First-principles data

- monoclinic ZrO2, pair made of a vacancy on the O sublattice and Cl replacing O, charge -2, spin 1/2, on the O site with 4 Zr at a mean 2.21 Å and the O site with 3 Zr at a mean 2.09 Å, about C1 symmetry, nucleus: Zr with 6 O at 2.08 to 2.28 Å, 3.28 Å from the atom with the most spin: PBEsol on HSE06 geometries (remark: hardly checked against measurements for such a metal; much of the isotropic part may be the PAW potential's error; the isotropic part is numerically unsure by about 3 MHz; the orbital term is left out, and may be large; the isotropic part lacks core polarization) a_iso(⁹¹Zr) -1.93 MHz
- NH2⁺ + SiF(NH2)2 + 2e⁻ fragmentation channel of gas-phase SiF(NH2)3 under electron impact: r2SCAN-D4//ωB97X-D3(BJ) (remark: not checked against measurements) thermochemical threshold at 0 K 15.67 eV
- single Ni atom on unsupported 1H-phase MoS2 monolayer with a Mo vacancy and three of the S atoms bonded to it also missing, cut from the upper face: r2SCAN+rVV10 (remark: not checked against measurements; the atom falls into the opening, which then holds it; leaving the opening costs more) permeation barrier through the sheet from the upper side, relative to the adsorption site where the atom lands 0.00 eV, through-sheet diffusion barrier from below, starting at the landing site 0.00 eV
- bare NiAl(110) surface, reacted H2O2 (split into 2 × OH (on Al and Ni)), surface coverage 1.08 nm⁻²: r2SCAN on r2SCAN+rVV10 geometries (remark: other products may be lower) WF after adsorption 3.73 eV
- antipolar orthorhombic (Pbca) Hf0.5Zr0.5O2 with La on 3.12% of the cation sites, Ga on 3.12% of the cation sites and compensating vacancies on 1.56% of the O sites, stress-free, one quasi-random Hf15Zr15LaGaO63 cell: LDA (remark: not checked against measurements) calculated energy gap (counting any defect levels) 3.79 eV
- interstitial C at the asymmetric 48.9° grain boundary (1 -4 0)/(-10 -2 7) (Σ51) in bcc Mo, site ranked 2 of 123 from the most stable by a learned potential, 0.81 solute atoms per nm²: LAK + Landauer transport (remark: the same calculation in r2SCAN missed its lab check on pure metals' clean boundaries) solute-induced increase in specific grain boundary resistance -0.030 fΩ m², areal resistance 1.04 fΩ m², mean electron reflectance with the (1 -4 0) grain as the incident side 55.8 %, mean electron reflectance with the (-10 -2 7) grain as the incident side 53.7 %, Landauer conductance divided by cross-sectional area 0.5285 ×10¹⁵ S/m²
- Si(100)-(2×1):H with one H bonded to each Si of every dimer, band of the N-C stretch of CH2 bonded to C and N (mixed with the N-C stretch of CH3 bonded to N; skeletal bend at Si bonded to N and three Si; one mode per cell) at the reacting site after the step Si-H* + Hf(NEtMe)4 → Si-NEtMe* + HfH(NEtMe)3, supercell cross-section 1.2 nm²: r2SCAN+rVV10 (remark: the product may have lower forms) harmonic wavenumber 1179 cm^-1, vibrational wavenumber in the harmonic approximation with hydrogen exchanged for deuterium 1173 cm^-1
- amorphous Al2O3 with 7.2 OH per nm², reaction O-H* + HfCpCl3 → O-Hf(C5H5)Cl2* + HCl (HfCpCl3 = trichloro(cyclopentadienyl)hafnium), 1.11 nm² cell, gas at 10 Pa: transition-state theory on ωB97M-V//r2SCAN+rVV10 (remark: r2SCAN+rVV10 missed its lab check on sticking probabilities; a higher saddle may lie on the way; a lower path may exist; one patch of a glass that a learned potential made; other bonds change too; the slab has a lower form; with estimated vibrations) log10 of the reverse rate constant in s⁻¹ at 250 °C 9.7, log10 of the reactive sticking probability at 250 °C 0.0
- α-quartz SiO2 (P3221), interstitial Si, net spin 0 μB at charge +4 and 1 μB at charge +3, in a metastable form at charge +4: HSE06 (remark: one charge is never the lowest (negative U); an unsure charge correction) ΔQ in the one-dimensional configuration coordinate diagram (+4/+3) 8.53 amu^½ Å, maximum displacement of any atom between the q = +4 and q = +3 geometries 0.69 Å
- clean (0001) surface of Ru, reaction H2O → OH* + H* (dissociative adsorption), periodic surface cell, 1.01 nm²: RPBE//r2SCAN+rVV10 (remark: not checked against measurements) E_ads of the unreacted molecule (negative = bound) -0.15 eV, reaction energy from separated reactants to product -0.29 eV, reaction energy ΔE, separated reactants → product, at the most favorable site found -0.43 eV
- hydrogenated amorphous silicon carbide (SiC:H) with 42% H (modelled as Si40C44H60), reaction Si-C + HF → Si-F + H-C of one molecule with one Si-C bond, at one 1.89 Å bond picked as typical, with the attacked Si bonded to 4 C, and the leaving C to 2 H and 2 Si at angles of 105°, 107° and 115° to the bond, at the transition state: r2SCAN+rVV10 (remark: the glass is a bond-switching model; the highest of 2 saddles; a higher saddle may lie on the way) partial-Hessian imaginary frequency (remaining host atoms fixed) 113 cm^-1, r(Si_attacked–C_leaving) 2.87 Å, Si(attacked)–F(molecule) distance 2.13 Å, distance of the transferred hydrogen atom from the molecule's fluorine atom 2.13 Å, C(leaving)–H(transferred) distance 1.09 Å
- gaseous methylsilane (SiH3Me), C atom (bonded to 3 H and Si), single molecule in vacuum: RPBE ΔSCF on r2SCAN+rVV10 geometries C 1s CEBE (vs. vacuum, calibrated to one measured line) 290.41 eV, C 1s core-level shift with respect to C bound to 4 H atoms in gaseous CH4 -0.43 eV
- Al substituting for Ru at the Σ5 (310)[001] symmetric tilt grain boundary in CsCl-type RuAl, 3.55 solute atoms per nm²: r2SCAN shortest Al–Ru interatomic distance 2.45 Å, nearest-neighbor Al-Al distance (shortest) 2.61 Å, expansion normal to the boundary relative to the clean boundary 0.06 Å
- cyclo[CH(SiH3)CHCHCHCH] adsorbed on the mixed Ru/Si-terminated (110) surface of CsCl-type RuSi: r2SCAN+rVV10//rev-vdW-DF2 (remark: the same calculation in rev-vdW-DF2 missed its lab check) adsorbate binding energy (negative = attractive) -2.70 eV, E_form (ref. SiH4(g), CH4(g), H2(g)) 4.07 eV
- the second transition state in the aqueous cleavage of the Si-Si bond of Si(SiH3)(OH)2-SiH3 (a cluster model of silicon) by F⁻, 3 further explicit waters, etchant at 1 mol/L, associative path; at this point: Si-Si breaks: ωB97M-V/SMD//B3LYP-D4 Wiberg bond order between the central Si and the leaving Si 0.25, intrinsic atomic orbital partial charge on the central silicon atom 1.49 e, IAO atomic charge on the departing Si atom -0.24 e
- amorphous multicomponent oxide with In, Ga and Zn cations in a mole ratio of 1:1:4, O atom (bonded to 1 Ga and 2 Zn at 1.81 to 2.02 Å), sample 2, generated by quenching, no defect introduced: r2SCAN with semicore states (remark: such values missed their lab check; a learned potential made the glass) electric quadrupole coupling constant C_Q of the O-17 nucleus -4.30 MHz